Simulation summary

crystal	space group	system	method	remark	result
Ni2Si	Pnma	Cd on Si's site	r2SCAN	not checked against measurements	defect formation energy of dissolved Cd, chemical potentials fixed by bulk Cd and bulk Si 2.25 eV
HfZrO4	Pc	Mg on Hf's site next to Ta on Hf's site, polar orthorhombic phase, Hf and Zr in alternate (001) planes, charge -2, spin 1/2, about C1 symmetry, nucleus: O with 1 Ta at 2.12 Å, 2 Zr at 2.15 to 2.23 Å and 1 Hf at 2.25 Å, 2.12 Å from the atom with the most spin	DD-PBE0 on HSE06 geometries	-	isotropic part of the ¹⁷O hyperfine tensor 1.13 MHz; electron–nuclear dipolar coupling constant T for ¹⁷O (A∥ = A_iso + 2T) -3.46 MHz; C_Q(¹⁷O) 0.87 MHz; integrated spin magnetization in the atom's Voronoi volume 0.040 electrons